{"compound": "Sr2Ga", "space_group": "Pnma", "system": "(001) surface", "method": "r2SCAN+rVV10", "work function Φ [eV]": 2.82}
{"compound": "NaTaN2", "space_group": "I-42d", "system": "(102) surface", "method": "r²SCAN", "surface energy per unit area [J m⁻²]": 2.00}
{"compound": "NdPdSb", "space_group": "P63/mmc", "system": "(10-12) surface", "method": "r²SCAN", "work function Φ [eV]": 3.45}
{"compound": "Sr5Al2F16", "space_group": "Ccce", "method": "r2SCAN+rVV10", "net magnetization [μB/atom]": 0.00}